Computed values

With HSE06, we obtain for the neutral Sr vacancy (site 1 of 2) in Sr3NbFe2O9 (#164) (45-atom cell) an electronic DOS in a window of about ±0.4 eV centered on the Fermi energy of 0.052 states/eV per atom, an electron spin polarization in an energy window around EF of 98.95 %, a total spin magnetic moment of the cell of 25 μ_B and a largest atomic spin magnetic moment of 3.766 μ_B.
Calculations on LiBC (#187) with r2SCAN yield a bulk modulus B of 158 GPa.
Calculations on a Lu substitutional on Ho in HoNi4Au (#216) (1 in 4) with mTASK yield an electronic DOS in a window of about ±0.4 eV centered on the Fermi energy of 0.827 states/eV per atom, an electron spin polarization in an energy window around EF of -62.62 %, a total spin magnetic moment of the cell of 17.71 μ_B and a largest atomic spin magnetic moment of 3.830 μ_B.
Calculations on CaSn2S3 (#139) with PBEsol yield a bulk modulus B of 60 GPa.
Calculations on NaAgCdSe2 (#156) with PET-MAD-S 1.6 (machine-learned potential) (remark: without LO-TO splitting) yield a highest phonon wavenumber at q = 0 (without LO–TO splitting) of 166 cm⁻¹.
Calculations on a (010)-oriented slab of TlCdSb (about 10 Å thick, with Na for the outermost Tl) with PBEsol yield an IP of 4.09 eV.
Calculations on the (110) surface of Mg5Pd4In4 (I4/m) (8.6 Å film) with PBEsol yield a WF of 3.98 eV.
Calculations on ZrTiNb2N4 (#156) with r2SCAN yield an electronic DOS in a window of about ±0.2 eV centered on the Fermi energy of 0.331 states/eV per atom.
With r2SCAN, we obtain for a Nb5Se4(110) slab (#87) (20.9 Å film) an electronic DOS in a window of about ±0.2 eV centered on the Fermi energy of 0.464 states/eV per atom.
Calculations on a LiLa2ReO6(010) slab (#14) (5.7 Å film) with r2SCAN (remark: doubtful) yield a largest atomic spin magnetic moment of 0.000 μ_B.
Calculations on CaSrCd2 (R3m) with HISS (remark: doubtful) yield an electronic DOS in a window of about ±0.4 eV centered on the Fermi energy of 0.653 states/eV per atom.
With r2SCAN, we obtain for TiAl2Br8 (#15) a largest atomic spin magnetic moment of 1.690 μ_B.
With optB88-vdW, we obtain for a neutral N interstitial in CaPtAuAl2 (P4/nmm) (30-atom cell, from the pure elements) (remark: doubtful: it includes the strain energy of another functional's geometry) an E_f of -0.26 eV.
Calculations on Ca substituting for Cu (site 1 of 2) in Cu3AsSe4 (I-42m) (1 in 12) with r2SCAN yield a substitution energy E_sub of -2.60 eV.
With r2SCAN+rVV10, we obtain for neutral antisite Nb on the Ti sublattice in TiNbFe4 (#216) (24-atom cell) (remark: doubtful) an electronic DOS in a window of about ±0.4 eV centered on the Fermi energy of 0.885 states/eV per atom, an electron spin polarization in an energy window around EF of 10.42 %, a total spin magnetic moment of the cell of 31.11 μ_B and a largest atomic spin magnetic moment of 2.473 μ_B.
With LDA, we obtain for CaAu5GaGe (Imm2) an electronic DOS in a window of about ±0.4 eV centered on the Fermi energy of 0.371 states/eV per atom.